With GGA-PBEsol, we obtain for a (0001) slab of Co2Pt3Ni in P-3m1 (film thickness 12.9 Å) (remark: doubtful) a spin polarisation near the Fermi level of -65.73 %.